Computed values

compound, space group, case, method, remark, result
AgZr, #129, fixed TiAg cell, r²SCAN, doubtful, density of states within about 0.2 eV of the Fermi energy 0.527 states/eV per atom; mean carrier speed at the Fermi energy 4.288 10⁵ m/s
Sn4N4Cl3Br, -, "sheet, on the lattice of Ti4N4Cl3Br", PBE, doubtful, IP 5.76 eV